SiMe2(NMe2)2 adsorbed on bare Ta(110), molecularly adsorbed at 0.81 per nm² by r2SCAN+rVV10 (remark: this method missed its lab check; at best metastable, as a reacted form is lower in r2SCAN+rVV10) => adsorption energy (negative if bound) -1.77 eV